First-principles data

compound  space group  functional  result
Cd4S3Te  P3m1  Stillinger-Weber (force field)  VRH shear modulus G 32.95 GPa; E$_{Hill}$ 82.71 GPa; C$_{11}$ 101.0 GPa; C$_{12}$ 35.19 GPa; C$_{13}$ 31.63 GPa; C$_{33}$ 107.5 GPa
BiFeO$_{8}$Ta$_{2}$  #8  PET-OMat-S (machine-learned potential)  VRH shear modulus G 64.20 GPa; E$_{Hill}$ 170.5 GPa